DFT results

Cl⁻ formation from gas-phase SnCl<sub>3</sub>(NiPr<sub>2</sub>)⁻ by neutral loss of SnCl<sub>2</sub>(NiPr<sub>2</sub>)
functional: ωB97M-V//ωB97X-D3(BJ)
remark: not checked against measurements
ΔE<sub>diss</sub>(0 K): 1.67 eV

gas-phase dissociation Si(nPr)(OMe)⁺ → Si(OMe) + nPr⁺ (rearranged)
functional: ωB97M-V//ωB97X-D3(BJ)
remark: not checked against measurements
ΔE<sub>diss</sub>(0 K): 2.47 eV

gas-phase fragmentation reaction [Mo(CO)5(PF3)]⁺ → [CO]⁺ + Mo(CO)4(PF3)
functional: ωB97M-V//ωB97X-D3(BJ)
remark: not checked against measurements; far from the other functionals
ΔE<sub>diss</sub>(0 K): 7.78 eV

CoCl(CO)<sub>2</sub>⁻ + CO dissociation channel of gas-phase CoCl(CO)<sub>3</sub>⁻
functional: ωB97M-V//ωB97X-D3(BJ)
remark: not checked against measurements; spin-contaminated
ΔE<sub>diss</sub>(0 K): 0.95 eV

gas-phase dissociation GeH(OMe)2⁻ → Ge(OMe)2 + H⁻
functional: ωB97M-V//ωB97X-D3(BJ)
remark: not checked against measurements
ΔE<sub>diss</sub>(0 K): 2.41 eV

gas-phase dissociation ZnEt2(SMe2)⁻ (in loosely held pieces) → ZnEt(SMe2) + C2H5⁻
functional: ωB97M-V//ωB97X-D3(BJ)
remark: not checked against measurements; more diffuse functions might bind the anion more; the ion is at best metastable; a dipole-bound anion wouldn't show in this basis
ΔE<sub>diss</sub>(0 K): 2.59 eV

Br⁻ formation from gas-phase HfBr<sub>3</sub>⁻ by neutral loss of HfBr<sub>2</sub>
functional: ωB97M-V//ωB97X-D3(BJ)
remark: not checked against measurements; spin-contaminated
ΔE<sub>diss</sub>(0 K): 2.43 eV

gas-phase dissociation SiMe2(nPr)⁺ → SiMe(nPr)⁺ + CH3
functional: ωB97M-V//ωB97X-D3(BJ)
remark: not checked against measurements
ΔE<sub>diss</sub>(0 K): 4.20 eV

gas-phase dissociation SiH(NMe2)⁻ → SiH⁻ + NMe2
functional: ωB97M-V//ωB97X-D3(BJ)
remark: not checked against measurements; more diffuse functions might bind the anion more; the ion is at best metastable
ΔE<sub>diss</sub>(0 K): 2.96 eV

gas-phase dissociation Ru(allyl)I(CO)3⁺ → Ru(allyl)I(CO)2⁺ + CO
functional: ωB97M-V//ωB97X-D3(BJ)
remark: not checked against measurements
ΔE<sub>diss</sub>(0 K): 1.26 eV

RuF4⁺ + F dissociation pathway of isolated RuF5⁺
functional: ωB97M-V//ωB97X-D3(BJ)
remark: not checked against measurements; a ground state's spin is unsure
ΔE<sub>diss</sub>(0 K): 1.72 eV

gas-phase dissociation HfF4(PH3)⁺ (in loosely held pieces) → HfF3(PH3)⁺ + F
functional: ωB97M-V//ωB97X-D3(BJ)
remark: not checked against measurements
ΔE<sub>diss</sub>(0 K): 3.25 eV